LDA run on ZrMoN2 in P-6m2, neutral C interstitial, 32-atom cell finished: near-Fermi-level density of states (DOS, window half-width ≈ 0.4 eV) = 0.431 states/eV per atom
PBE run on CoNi3Al4 in P4/mmm, Pt substituting for Ni (next to 8 Al and 6 Ni), under +1.5% of biaxial strain in the (001) plane, 8.33% Pt finished: near-Fermi-level density of states (DOS, window half-width ≈ 0.4 eV) = 0.518 states/eV per atom, spin polarisation of the electronic states near the Fermi level = -10.32 %, total magnetic moment per cell = 2.515 μB, highest spin magnetic moment among all atomic sites = 0.465 μB